Computed values

monoclinic Cr3Mo2O12 in Cm (start: r²SCAN+U) was studied in DFT (r2SCAN+U), where its Eg (r2SCAN+U starting point of G0W0) equals 0.19 eV.
Within DFT (r2SCAN+U), monoclinic Cu2ZnMnIn2O6 in Pm (start: r²SCAN+U) is found to have an Eg (r2SCAN+U starting point of G0W0) of 0.71 eV.
Within DFT (r2SCAN+U), trirutile Ta2VO6 (start: r²SCAN+U) is found to have an Eg (r2SCAN+U starting point of G0W0) of 0.72 eV.